According to r²SCAN, orthorhombic gallium(III) sulfide in Imm2 ((001) biaxial strain, ε = +0.5%) has a maximum first-shell S–neighbour separation r_max of 2.326 Å and a relative change in the (001) interplanar spacing of -0.427 %.